DFT results

| crystal | system | functional | remark | result |
|---|---|---|---|---|
| one additional O atom incorporated in an amorphous NbN matrix | mean across supercells | r²SCAN | not checked against measurements; a cell of the glass isn't fully settled; the settled glass's own saddles weren't calculated, which makes the barrier unsure; a learned potential made the glass | zero-point correction to the activation energy of permeation (from triplet O2 gas) 0.02 eV |
| an extra Cl atom in amorphous Ti35Al15N50 | mean over cells | r²SCAN | not checked against measurements; the glass itself settled at a saddle, which makes this unsure; a cell of the glass isn't fully settled; the settled glass's own saddles weren't calculated, which makes the barrier unsure; one hop may have a higher saddle; an unconverged hop may be higher; leaves out a cell with no converged saddle; a learned potential made the glass | zero-point correction to the activation energy of permeation (from Cl2 gas) 0.03 eV |